Bi$_{4}$SnGe$_{3}$O$_{14}$ (space group R$\bar{3}$m, rhombohedral) | PBE (remark: doubtful: the cell and its end members may not have kept one structure) | alloy formation enthalpy from the Fd$\bar{3}$m parent compounds Bi$_{2}$Sn$_{2}$O$_{7}$ and Bi$_{2}$Ge$_{2}$O$_{7}$: 0.057 meV per atom
Bi$_{2}$SnGeO$_{7}$ (space group Imma, orthorhombic) | rSCAN (remark: doubtful: it includes the strain energy of another functional's geometry) | alloy formation enthalpy from the Fd$\bar{3}$m parent compounds Bi$_{2}$Sn$_{2}$O$_{7}$ and Bi$_{2}$Ge$_{2}$O$_{7}$: -0.538 meV per atom